1. cubic Hf6 In2 N1 [Fm3̄m, cubic], (311)-oriented surface: r²SCAN work function 3.8 eV